First-principles data

When Ba2TiMnO6 (P4/mmm) is calculated with PET-OMat-S (machine-learned potential) (remark: not the ground state; without LO-TO splitting), the highest-frequency Γ mode without LO–TO splitting is 573 cm⁻¹.